Computed values

Formula; Symmetry; Functional; Remark; Energy of mixing ΔE_mix (reference states: TaNbW2Se8 and TaNbW2S8, both in space group Pmm2) [meV per atom]
TaNbW2Se3S5; Pm; r2SCAN+rVV10; doubtful: it includes the strain energy of another functional's geometry; -2.937